First-principles data

At the DFT-r2SCAN level, H_i in tetragonal ZrGa3 [I4/mmm] shows a binding energy of one added H atom of -0.37 eV, a volume that one added H atom takes up of 2.8 Å³ and a change of the cell's net moment with one H atom added of 0.00 μB.

According to DFT-r2SCAN, H_i in tetragonal Lu6Zr21C26 [I4mm] has a binding energy of one added H atom of 1.46 eV, a volume that one added H atom takes up of -0.7 Å³ and a change of the cell's net moment with one H atom added of -0.85 μB.

At the DFT-r2SCAN level, interstitial H in hexagonal WC [P-6m2] shows a binding energy of one added H atom of -0.61 eV, a volume that one added H atom takes up of 2.2 Å³ and a change of the cell's net moment with one H atom added of 0.00 μB.

According to r²SCAN+rVV10, H_i in orthorhombic Sc5Sb4Te [Immm] has a binding energy of one added H atom of -0.80 eV, a volume that one added H atom takes up of 3.7 Å³ and a change of the cell's net moment with one H atom added of 0.00 μB.

At the DFT-r2SCAN level, interstitial H in La4Ni17Ru3 [P-62m] shows a binding energy of one added H atom of 0.29 eV, a volume that one added H atom takes up of -0.2 Å³, a change of the cell's net moment with one H atom added of -3.16 μB and a net moment lost on adding one H atom of 3.16 μB.

According to DFT-r2SCAN, H_i in orthorhombic ScFe2SiC [Cmcm] has a binding energy of one added H atom of -0.54 eV, a volume that one added H atom takes up of 1.5 Å³ and a change of the cell's net moment with one H atom added of 0.33 μB.

According to DFT-r2SCAN, H_i in gamma-Ge3N4 (remark: in a cell of 28 atoms, may include the filling of a band) has a binding energy of one added H atom of -2.33 eV.

At the DFT-r2SCAN level, H_i in hexagonal Fe6AlGe [P-6m2] shows a binding energy of one added H atom of -0.07 eV, a volume that one added H atom takes up of 1.5 Å³, a change of the cell's net moment with one H atom added of -0.37 μB and a net moment lost on adding one H atom of 0.37 μB.

At the DFT-r2SCAN level, H_i in monoclinic Ni7Pt5 [P2] shows a binding energy of one added H atom of -0.33 eV, a volume that one added H atom takes up of 2.0 Å³, a change of the cell's net moment with one H atom added of -0.67 μB and a net moment lost on adding one H atom of 0.67 μB.

According to DFT-r2SCAN, H_i in hexagonal ordered Ta0.8Nb0.2C [P63/mmc] has a binding energy of one added H atom of -1.00 eV, a volume that one added H atom takes up of 2.1 Å³ and a change of the cell's net moment with one H atom added of 0.00 μB.

At the DFT-r2SCAN level, interstitial H in Ca5LaCu16Al7 [Cm] shows a binding energy of one added H atom of 0.41 eV, a volume that one added H atom takes up of 1.7 Å³ and a change of the cell's net moment with one H atom added of 0.00 μB.

According to DFT-r2SCAN, H_i in tetragonal Zr2ZnGa5 [I-4m2] has a binding energy of one added H atom of -0.38 eV, a volume that one added H atom takes up of 2.6 Å³ and a change of the cell's net moment with one H atom added of 0.00 μB.

At the DFT-r2SCAN level, interstitial H in Pd20Te7 [R-3] shows a binding energy of one added H atom of -0.22 eV, a volume that one added H atom takes up of 5.9 Å³ and a change of the cell's net moment with one H atom added of 0.00 μB.

According to DFT-r2SCAN, H_i in tetragonal Li2PrBO4 [I-42m] (remark: 4f moments left out) has a binding energy of one added H atom of -2.81 eV, a volume that one added H atom takes up of 3.3 Å³ and a change of the cell's net moment with one H atom added of 1 μB.

According to DFT-r2SCAN, H_i in rhombohedral Co24Zn7GaN6 [R-3m] has a binding energy of one added H atom of 0.15 eV, a volume that one added H atom takes up of 0.3 Å³, a change of the cell's net moment with one H atom added of -3.3 μB and a net moment lost on adding one H atom of 3.30 μB.

At the DFT-PBEsol level, H_i in hexagonal ZrCoSi [P-62m] shows a binding energy of one added H atom of 0.22 eV, a volume that one added H atom takes up of 2.0 Å³ and a change of the cell's net moment with one H atom added of 0.21 μB.

According to DFT-r2SCAN, H_i in cubic Nb3Sb4Te3 [Im-3m] has a binding energy of one added H atom of -0.22 eV, a volume that one added H atom takes up of 4.1 Å³ and a change of the cell's net moment with one H atom added of 0.00 μB.

According to DFT-r2SCAN, H_i in tetragonal CoRhGa2 [P4/mmm] has a binding energy of one added H atom of -0.87 eV, a volume that one added H atom takes up of 4.7 Å³ and a change of the cell's net moment with one H atom added of 0.00 μB.

According to r²SCAN+rVV10, H_i in cubic In4SbTe3 [Pm-3m] (remark: in a cell of 8 atoms) has a binding energy of one added H atom of -0.72 eV and a volume that one added H atom takes up of 12.6 Å³.

According to DFT-r2SCAN, H_i in monoclinic Ti5N2 [C2/c] has a binding energy of one added H atom of 0.76 eV, a volume that one added H atom takes up of 0.8 Å³ and a change of the cell's net moment with one H atom added of 0.00 μB.

According to DFT-r2SCAN, H_i in tetragonal Sr2ZrGeO6 [I4/m] has a binding energy of one added H atom of -3.17 eV, a volume that one added H atom takes up of 3.9 Å³ and a change of the cell's net moment with one H atom added of 1 μB.

According to DFT-r2SCAN, H_i in orthorhombic SrLaPt2 [Amm2] has a binding energy of one added H atom of 0.29 eV, a volume that one added H atom takes up of 6.4 Å³ and a change of the cell's net moment with one H atom added of 0.00 μB.

At the MS2 level, H_i in tetragonal PrNiB [P4/nmm] (remark: in a cell of 24 atoms) shows a binding energy of one added H atom of 0.75 eV and a volume that one added H atom takes up of -4.5 Å³.

At the DFT-r2SCAN level, H_i in monoclinic Zr32N43 [Cm] shows a binding energy of one added H atom of 0.90 eV, a volume that one added H atom takes up of 0.6 Å³ and a change of the cell's net moment with one H atom added of 0.00 μB.

According to DFT-r2SCAN, H_i in cubic PrNi4Cd [F-43m] (remark: 4f moments left out) has a binding energy of one added H atom of 0.39 eV, a volume that one added H atom takes up of 3.6 Å³ and a change of the cell's net moment with one H atom added of -0.46 μB.

At the DFT-r2SCAN level, interstitial H in inverse Heusler Fe2CoSi [F-43m] (remark: in a cell of 16 atoms) shows a binding energy of one added H atom of -1.01 eV and a volume that one added H atom takes up of 4.3 Å³.

At the DFT-r2SCAN level, H_i in hexagonal PdCd2In [P63/mmc] shows a binding energy of one added H atom of -0.57 eV, a volume that one added H atom takes up of 4.5 Å³ and a change of the cell's net moment with one H atom added of 0.00 μB.

According to DFT-r2SCAN, H_i in orthorhombic Ho2AlGe2 [Immm] (remark: 4f moments left out) has a binding energy of one added H atom of 0.45 eV, a volume that one added H atom takes up of -0.1 Å³ and a change of the cell's net moment with one H atom added of 0.00 μB.

According to DFT-r2SCAN, H_i in double perovskite Ba2InTaO6 has a binding energy of one added H atom of -3.01 eV, a volume that one added H atom takes up of 6.4 Å³ and a change of the cell's net moment with one H atom added of 1 μB.

According to DFT-r2SCAN, interstitial H in AlTaN2 [P63/mmc] has a binding energy of one added H atom of -1.84 eV, a volume that one added H atom takes up of 3.2 Å³ and a change of the cell's net moment with one H atom added of 0.00 μB.

According to DFT-r2SCAN, H_i in monoclinic ordered HfGe0.5Si1.5 [C2] has a binding energy of one added H atom of -0.44 eV, a volume that one added H atom takes up of 3.2 Å³ and a change of the cell's net moment with one H atom added of 0.00 μB.

According to DFT-r2SCAN, H_i in tetragonal PdAu17Al36 [P4/mmm] has a binding energy of one added H atom of -0.65 eV, a volume that one added H atom takes up of 2.4 Å³ and a change of the cell's net moment with one H atom added of 0.00 μB.